Computed values

compound & symmetry & method & result \\
\hline
tetragonal copper indium sulfide (CuIn$_{2}$S$_{4}$) & I-4, tetragonal & MACE-MPA-0 (machine-learned potential) & Voigt–Reuss–Hill shear modulus 9.39 GPa; Young's modulus E in the Hill approximation 23.69 GPa; stiffness matrix element C11 19.77 GPa; stiffness matrix element C12 16.60 GPa; stiffness matrix element C13 12.12 GPa; stiffness matrix element C33 27.95 GPa \\
tetragonal intermetallic TaRh & P4/nmm, tetragonal & PET-OMat-S (machine-learned potential) & Voigt–Reuss–Hill shear modulus 57.13 GPa; Young's modulus E in the Hill approximation 156.9 GPa; stiffness matrix element C11 256.3 GPa; stiffness matrix element C12 226.1 GPa; stiffness matrix element C13 164.8 GPa; stiffness matrix element C33 244.6 GPa \\
orthorhombic strontium calcium magnesium chloride (Sr$_{2}$CaMgCl$_{8}$) & Cmmm, orthorhombic & MACE-MPA-0 (machine-learned potential) & Voigt–Reuss–Hill shear modulus 11.47 GPa; Young's modulus E in the Hill approximation 30.51 GPa; Poisson's ratio (Hill) 0.330; isotropic aggregate V$_{P}$ 4.318 km s⁻¹; transverse sound velocity v$_{t}$ of the polycrystalline aggregate 2.177 km s⁻¹; Debye temperature (elastic) 234.1 K \\
W4Mo3 & I4/mmm & PET-MAD-S 1.6 (machine-learned potential) & Voigt–Reuss–Hill shear modulus 110.5 GPa; Young's modulus E in the Hill approximation 283.2 GPa; stiffness matrix element C11 366.8 GPa; stiffness matrix element C12 135.8 GPa; stiffness matrix element C13 140.1 GPa; stiffness matrix element C33 376.8 GPa \\